First-principles data

DFT-PBEsol gives neutral interstitial carbon in Ru3Si2Ta in #123 (periodic cell with 24 atoms) a density of states within about 0.4 eV of the Fermi level of 0.368 states/eV per atom.
optB88-vdW gives Pd5GaP in P4/mmm a density of states within about 0.4 eV of the Fermi level of 0.185 states/eV per atom.
r²SCAN+SOC gives a neutral Pd-on-Zn antisite (site 3 of 3) in La2PdZn4Ga3 in P-4m2 (30-atom cell) a density of states within about 0.4 eV of the Fermi level of 0.422 states/eV per atom.
DFT-r2SCAN gives a zirconium-on-strontium substitution (4-fold site) in Mg2Sr3 in #127 (1 out of 18) a density of states within about 0.4 eV of the Fermi level of 1.025 states/eV per atom.
MS-PBEl gives neutral interstitial nitrogen in N8ScZr6 in #225 (periodic cell with 30 atoms) a density of states within about 0.4 eV of the Fermi level of 0.184 states/eV per atom.
rVV10 gives Hf4Se7Te in P3m1 a density of states within about 0.4 eV of the Fermi level of 0.208 states/eV per atom.
mBEEF predicts that C3MoN3Nb5 in #156 has a density of states within about 0.4 eV of the Fermi level of 0.367 states/eV per atom.
DFT-r2SCAN predicts that a copper-on-platinum substitution in BPd2Pt6 in #225 (1 out of 24) has a density of states within about 0.4 eV of the Fermi level of 1.128 states/eV per atom.
rev-vdW-DF2 gives Pb substituting for Ga in Mg2Rh5GaB2 in P4/mbm (1 in 4) a density of states within about 0.4 eV of the Fermi level of 0.274 states/eV per atom.
WC gives P3Te4Y8Zn in #166 a density of states within about 0.4 eV of the Fermi level of 0.444 states/eV per atom.
DFT-HSE06 gives a neutral lanthanum monovacancy in Al2LaSi2 in #139 (periodic cell with 45 atoms) a density of states within about 0.4 eV of the Fermi level of 0.337 states/eV per atom.
DFT-PBEsol predicts that Pd4Ni in R-3m has a density of states within about 0.4 eV of the Fermi level of 1.522 states/eV per atom, a spin polarisation near the Fermi level of -32.92 % and a largest spin moment on one atom of 0.920 μB.
DFT-r2SCAN predicts that a neutral zirconium monovacancy in C2Hf3Te2Zr in #156 (periodic cell with 32 atoms) has a density of states within about 0.4 eV of the Fermi level of 0.263 states/eV per atom.
DFT-HSE06 predicts that a neutral sulfur monovacancy (site 1 of 3) in a sheet of Nb2RhS6 (periodic cell with 45 atoms) has a density of states within about 0.4 eV of the Fermi level of 0.150 states/eV per atom.
MS0 gives Al3Sc2Zn in #166 a density of states within about 0.4 eV of the Fermi level of 0.618 states/eV per atom.
DFT-HSE06 gives Ca2IrPtSn4 in #38 a density of states within about 0.4 eV of the Fermi level of 0.273 states/eV per atom.